First-principles data

the study of doping limits (r2SCAN, against HSE06's band edges) gives ordered InSb0.125P0.875 (F-43m) an E_CBM − E_pin for n-type doping of -0.99 eV, a VBM-referenced Fermi energy at the hole-doping limit of -0.41 eV and a lower of the two doping limits, each measured into the gap from its band edge of -0.99 eV.

the study of doping limits (r2SCAN, against HSE06's band edges) gives Sr2InTaO6 (I4/m) an E_CBM − E_pin for n-type doping of 1.71 eV, a VBM-referenced Fermi energy at the hole-doping limit of 1.84 eV and a lower of the two doping limits, each measured into the gap from its band edge of 1.71 eV.

the study of doping limits (r2SCAN, against HSE06's band edges) predicts that Ba3(BO3)As (P63/mmc) has an E_CBM − E_pin for n-type doping of -0.16 eV and a VBM-referenced Fermi energy at the hole-doping limit of -0.34 eV.

the study of doping limits (r2SCAN, against HSE06's band edges) gives Li3SbO4 (P2/c) an E_CBM − E_pin for n-type doping of 0.53 eV.

the study of doping limits (r2SCAN, against HSE06's band edges) predicts that pyrite-type CdS2 has an E_CBM − E_pin for n-type doping of 1.18 eV, a VBM-referenced Fermi energy at the hole-doping limit of -0.70 eV and a lower of the two doping limits, each measured into the gap from its band edge of -0.70 eV.

the study of doping limits (r2SCAN+rVV10, against HSE06's band edges) gives wurtz-kesterite Li2ZnSnS4 an E_CBM − E_pin for n-type doping of 1.04 eV, a VBM-referenced Fermi energy at the hole-doping limit of 0.97 eV and a higher of the two doping limits, each measured into the gap from its band edge of 1.04 eV.

the study of doping limits (r2SCAN+rVV10, against HSE06's band edges) predicts that zinc-blende InAs (F-43m) has an E_CBM − E_pin for n-type doping of -1.23 eV and a VBM-referenced Fermi energy at the hole-doping limit of -0.75 eV.

the study of doping limits (r2SCAN, against HSE06's band edges) gives CaThV2O8 (I-4m2) an E_CBM − E_pin for n-type doping of 0.23 eV and a VBM-referenced Fermi energy at the hole-doping limit of 2.22 eV.

the study of doping limits (r2SCAN, against HSE06's band edges) predicts that CaPt3O6 (Cmmm) has an E_CBM − E_pin for n-type doping of -0.11 eV, a VBM-referenced Fermi energy at the hole-doping limit of -1.14 eV and a lower of the two doping limits, each measured into the gap from its band edge of -1.14 eV.

the study of doping limits (r2SCAN+rVV10, against HSE06's band edges) predicts that ordered InAs0.5P0.5 (P-4m2) has an E_CBM − E_pin for n-type doping of -1.05 eV, a VBM-referenced Fermi energy at the hole-doping limit of -0.52 eV and a lower of the two doping limits, each measured into the gap from its band edge of -1.05 eV.

the study of doping limits (r2SCAN+rVV10, against HSE06's band edges) predicts that BaLaCuS3 (Pnma) has an E_CBM − E_pin for n-type doping of 0.42 eV and a VBM-referenced Fermi energy at the hole-doping limit of 0.07 eV.

the study of doping limits (r2SCAN+rVV10, against HSE06's band edges) predicts that β′-As2Te3 has an E_CBM − E_pin for n-type doping of 0.28 eV and a VBM-referenced Fermi energy at the hole-doping limit of -0.08 eV.

the study of doping limits (r2SCAN, against HSE06's band edges) gives Mg2HgSe3 (Cc) an E_CBM − E_pin for n-type doping of -0.14 eV, a VBM-referenced Fermi energy at the hole-doping limit of 0.34 eV and a lower of the two doping limits, each measured into the gap from its band edge of -0.14 eV.

the study of doping limits (r2SCAN, against HSE06's band edges) predicts that monoclinic Tm2(CN2)3 has an E_CBM − E_pin for n-type doping of -0.03 eV, a VBM-referenced Fermi energy at the hole-doping limit of 1.05 eV and a higher of the two doping limits, each measured into the gap from its band edge of 1.05 eV.

the study of doping limits (r2SCAN+rVV10, against HSE06's band edges) predicts that InSb2S4I (C2/m) has an E_CBM − E_pin for n-type doping of 0.408 eV.

the study of doping limits (r2SCAN, against HSE06's band edges) gives ordered Mg0.25Zn0.75S (P-43m) an E_CBM − E_pin for n-type doping of 0.09 eV and a VBM-referenced Fermi energy at the hole-doping limit of -0.02 eV.

the study of doping limits (r2SCAN+rVV10, against HSE06's band edges) predicts that ordered Mg0.4Hg0.2Zn0.4Se (I-4m2) has an E_CBM − E_pin for n-type doping of 0.19 eV and a VBM-referenced Fermi energy at the hole-doping limit of -0.01 eV.

the study of doping limits (r2SCAN+rVV10, against HSE06's band edges) predicts that KSbSe2 (P-1) has an E_CBM − E_pin for n-type doping of 0.32 eV, a VBM-referenced Fermi energy at the hole-doping limit of 0.55 eV and a lower of the two doping limits, each measured into the gap from its band edge of 0.32 eV.

the study of doping limits (r2SCAN, against HSE06's band edges) predicts that Ca3Ga4O9 (Cmm2) has an E_CBM − E_pin for n-type doping of -0.16 eV and a VBM-referenced Fermi energy at the hole-doping limit of 1.19 eV.

the study of doping limits (r2SCAN, against HSE06's band edges) gives AgMg2InTe4 (I-42m) an E_CBM − E_pin for n-type doping of 0.439 eV and a VBM-referenced Fermi energy at the hole-doping limit of 0.58 eV.

the study of doping limits (r2SCAN+rVV10, against HSE06's band edges) gives KP (P212121) an E_CBM − E_pin for n-type doping of 0.281 eV and a VBM-referenced Fermi energy at the hole-doping limit of -0.63 eV.

the study of doping limits (r2SCAN+rVV10, against HSE06's band edges) gives Ba3Sn2S7 (P21/c) an E_CBM − E_pin for n-type doping of 0.92 eV.

the study of doping limits (r2SCAN, against HSE06's band edges) gives SrZnO2 (Pnma) an E_CBM − E_pin for n-type doping of 0.132 eV and a VBM-referenced Fermi energy at the hole-doping limit of 0.34 eV.

the study of doping limits (r2SCAN, against HSE06's band edges) predicts that Bi14O20(SO4) (Cm) has an E_CBM − E_pin for n-type doping of 1.15 eV and a VBM-referenced Fermi energy at the hole-doping limit of 1.39 eV.

the study of doping limits (r2SCAN, against HSE06's band edges) gives BaGa2SiSe6 (P1) an E_CBM − E_pin for n-type doping of 1.143 eV and a VBM-referenced Fermi energy at the hole-doping limit of 0.84 eV.

the study of doping limits (r2SCAN, against HSE06's band edges) predicts that Ho2S3 (Pnma) has an E_CBM − E_pin for n-type doping of -1.42 eV and a VBM-referenced Fermi energy at the hole-doping limit of 0.09 eV.

the study of doping limits (r2SCAN, against HSE06's band edges) predicts that PtGeS (Pca21) has an E_CBM − E_pin for n-type doping of -0.80 eV and a VBM-referenced Fermi energy at the hole-doping limit of -0.40 eV.

the study of doping limits (r2SCAN+rVV10, against HSE06's band edges) predicts that HgZn2Te3 (Cc) has an E_CBM − E_pin for n-type doping of 0.32 eV, a VBM-referenced Fermi energy at the hole-doping limit of -0.45 eV and a lower of the two doping limits, each measured into the gap from its band edge of -0.45 eV.

the study of doping limits (r2SCAN+rVV10, against HSE06's band edges) predicts that YBiMgSe4 (P2/m) has an E_CBM − E_pin for n-type doping of 0.93 eV, a VBM-referenced Fermi energy at the hole-doping limit of 0.35 eV and a higher of the two doping limits, each measured into the gap from its band edge of 0.93 eV.

the study of doping limits (r2SCAN, against HSE06's band edges) gives Sr2HfO4 (P42/ncm) an E_CBM − E_pin for n-type doping of -0.04 eV and a VBM-referenced Fermi energy at the hole-doping limit of 0.95 eV.

the study of doping limits (r2SCAN, against HSE06's band edges) predicts that AgCuZnSnSe4 (I-4) has an E_CBM − E_pin for n-type doping of 0.01 eV, a VBM-referenced Fermi energy at the hole-doping limit of 0.26 eV and a higher of the two doping limits, each measured into the gap from its band edge of 0.26 eV.

the study of doping limits (r2SCAN, against HSE06's band edges) gives CaP3 (C2/m) an E_CBM − E_pin for n-type doping of -0.25 eV and a VBM-referenced Fermi energy at the hole-doping limit of -0.61 eV.